Computed values

Within r2SCAN+D4, Si6As8Se3 (P31m) is found to have a calculated least direct gap of 0.98 eV.
Within HSE06 hybrid DFT, TlCuHfTe3 (Pnma) is found to have a calculated least direct gap of 0.64 eV.
Within r2SCAN meta-GGA, ZnAlNOF6 (Pnma) is found to have a calculated least direct gap of 2.48 eV.
Within r2SCAN+rVV10, SmHgW2O8 (P-1) (remark: 4f levels left out) is found to have a calculated least direct gap of 3.42 eV.
RbPbNb3WO12 (R3m) was studied in r2SCAN meta-GGA, where its calculated least direct gap equals 2.68 eV.
Mg4InAsSe4 (R3m) was studied in r2SCAN meta-GGA, where its calculated least direct gap equals 1.48 eV.
Within HSE06 hybrid DFT, PtSiS (Pca21) is found to have a calculated least direct gap of 2.35 eV and a calculated band gap with spin-orbit coupling of 1.84 eV.
Within HSE06 hybrid DFT, LaCo3O6 (C2/m) is found to have a calculated least direct gap of 4.19 eV.
Within r2SCAN+U, Cs12Cu5V6O24 (C2/m) is found to have a calculated least direct gap of 1.91 eV and a calculated band gap with spin-orbit coupling of 1.90 eV.
CsInO2 (Pna21) was studied in r2SCAN+rVV10, where its calculated least direct gap equals 2.52 eV.
CuHgGaGeTe5 (C2) was studied in HSE06 hybrid DFT, where its calculated least direct gap equals 0.66 eV, its density equals 6.25 g/cm³ and its energy above competing phases equals 21 meV/atom.
Within HSE06 hybrid DFT, yttrium monoaluminate (Pnma) is found to have a calculated least direct gap of 7.36 eV.
Within HSE06 hybrid DFT, GdTaON2 (Pna21) is found to have a calculated least direct gap of 2.44 eV.
Within r2SCANh, LiGa2PS2 (Cmc21) is found to have a calculated least direct gap of 2.84 eV, a calculated band gap with spin-orbit coupling of 2.84 eV, a density of 3.33 g/cm³ and an energy above competing phases of 13 meV/atom.
SrIn2SbAs (P-3m1) was studied in HSE06+D3, where its calculated least direct gap equals 0.14 eV and its density equals 5.78 g/cm³.
wurtzite ammonium fluoride was studied in HSE06 hybrid DFT, where its calculated least direct gap equals 8.04 eV.